First-principles data

According to vdW-DF-cx, La4AlInO (I4mm) (remark: doubtful: it includes the strain energy of another functional's geometry) has a La₄Al₂O–La₄In₂O mixing energy (I4/mmm endmembers as reference) of 4.643 meV atom⁻¹.